crystal; case; functional; remark; result
free pair of neutral strontium and lanthanum atoms; lowest electronic state found, relative to the separate atoms; scalar-relativistic r²SCAN; "not checked against measurements; r2SCAN's free La atom has a configuration that isn't the lowest in CCSD(T)"; interaction energy ΔE_int at 3 Å -0.521 eV
free pair of neutral aluminum and zirconium atoms; lowest electronic state found, relative to the separate atoms; scalar-relativistic r²SCAN; not checked against measurements; "interaction energy ΔE_int at 0.2 Å 9723.3 eV; interaction energy ΔE_int at 0.25 Å 5995.1 eV; interaction energy ΔE_int at 0.3 Å 3903.8 eV; interaction energy ΔE_int at 0.35 Å 2679.6 eV; interaction energy ΔE_int at 0.4 Å 1924.8 eV; interaction energy ΔE_int at 0.45 Å 1422.2 eV"
an isolated pair of neutral Li and Ba atoms; lowest electronic state found, relative to the separate atoms; scalar-relativistic CCSD(T); not checked against measurements; "interaction energy ΔE_int at 0.35 Å 971.3 eV; interaction energy ΔE_int at 0.4 Å 707.2 eV; interaction energy ΔE_int at 0.45 Å 531.1 eV; interaction energy ΔE_int at 0.6 Å 246.1 eV; interaction energy ΔE_int at 0.7 Å 153.6 eV; interaction energy ΔE_int at 0.8 Å 100.3 eV"
an isolated pair of neutral Zn and Kr atoms; lowest electronic state found, relative to the separate atoms; scalar-relativistic ωB97M-V; not checked against measurements; "interaction energy ΔE_int at 0.25 Å 10950.0 eV; interaction energy ΔE_int at 0.3 Å 7146.8 eV; interaction energy ΔE_int at 0.35 Å 4740.4 eV; interaction energy ΔE_int at 0.4 Å 3298.2 eV; interaction energy ΔE_int at 0.45 Å 2371.2 eV; interaction energy ΔE_int at 0.5 Å 1727.4 eV"